First-principles data

| crystal | space group | system | theory | remark | interstitial O–vacancy binding energy without zero-point correction (positive = attractive) [eV] | vacancy trap binding energy for the oxygen interstitial (attraction positive, r2SCAN ZPVE included) [eV] |
|---|---|---|---|---|---|---|
| Ti2AlN | P63/mmc | O trapped at a vacancy of Al, O next to 3 Ti | r2SCAN+rVV10 on rescaled r2SCAN geometries | not checked against measurements | 0.72 | 0.72 |
| hexagonal niobium nitride (NbN) | P6̄m2 | V_N–O complex, O adjacent to 6 Nb and 2 N | RPBE on rescaled r2SCAN geometries | not checked against measurements | 5.63 | 5.67 |